Calculated properties

* substitutional aluminum on the silicon site in the vicinity of the polar-face 4H-SiC/SiO$_2$ interface, 5.9 Å into the 4H-SiC from interface 1, the Si face, (0001), of 4H-SiC against SiO2: r2SCAN meta-GGA (remark: one site in one model; shallow levels aren't counted) most stable defect charge state at the valence-band edge of 4H-SiC 0.00 e, most stable charge state when E$_F$ lies at the CBM of 4H-SiC -1 e